ThNi2Al3 (space group P6/mmm) | r²SCAN | bulk modulus 132 GPa
LiCa4B3N6 (space group Im-3m) | r²SCAN | bulk modulus 92 GPa
NaScGaZr2N5 (space group P3m1) | r²SCAN | bulk modulus 155 GPa
Na2Mg6(CO3)7 (space group P-3c1) | r²SCAN | bulk modulus 104 GPa
Ta6PdC5 (space group P63/mmc) | r²SCAN | bulk modulus 295 GPa
CuPdO2 (space group Fmmm) | r²SCAN+U | bulk modulus 172 GPa
CsYMo2O8 (space group P2/c) | r²SCAN+rVV10 | bulk modulus 45 GPa
Mn5SiO12 (space group Cmmm) | r²SCAN+U | bulk modulus 257 GPa
sodium metaborate (NaBO2) (space group I-42d) | r²SCAN | bulk modulus 161 GPa
CsAgMoS4 (space group P4/n) | r²SCAN+rVV10 | bulk modulus 20 GPa
VRe (space group Pm-3m) | r²SCAN | bulk modulus 305 GPa
Cs4CuGaTe4 (space group P-42m) | r²SCAN+rVV10 | bulk modulus 16 GPa